1. wurtzite AlN (space group P63mc), Mg on Al's site, charge 0, spin 1/2, about C3v symmetry: PBEsol on HSE06 geometries summed spin population Σρ(Al) 0.02 electrons, summed spin population Σρ(Mg) 0.02 electrons, summed spin population Σρ(N) 0.97 electrons
2. corundum (alumina), Cl–vacancy defect pair (Cl_O–V_O), charge state 0, total spin 1/2, approximate point group C1: PBEsol on HSE06 geometries summed spin population Σρ(Al) 0.68 electrons, summed spin population Σρ(Cl) 0.02 electrons, summed spin population Σρ(O) 0.29 electrons